Pm-3m SrHg(100) on Pbcn CaB2O4(101)
functional: r2SCAN+rVV10 with HSE06 band edges
remark: this method failed a lab check: a barrier's change between two metals on one substrate
electron barrier: 1.20 eV
hole barrier: 6.02 eV